First-principles data

With r2SCAN+rVV10, we obtain for a top In atom (originally bonded to 3 O and 3 F) carrying 1 hfac (the surface has 1 F fewer) on F-terminated bixbyite In2O3(111) (3.4 F nm⁻²) (1.78 nm² cell) (remark: a state may be metastable) a Bader charge of the In atom of 2.01 e, a net Bader charge of all ligands of -0.78 e, an outward movement of the In atom of 0.05 Å, a shortest indium–surface bond length of 2.10 Å and a number of bonds still linking the In atom to the surface of 5.